{"compound": "CH3CHOH on Ru(0001) with 9.8 preadsorbed CO per nm²", "system": "surface cell area 1.02 nm²", "method": "rev-vdW-DF2", "remark": "includes a transfer of charge that depends on the cell, and is probably overstated", "longest C-H bond length within the adsorbate [Å]": 1.11, "C-C bond length within the adsorbate [Å]": 1.45, "C-O bond length within the adsorbate [Å]": 1.26, "O-H bond length within the adsorbate [Å]": 1.06}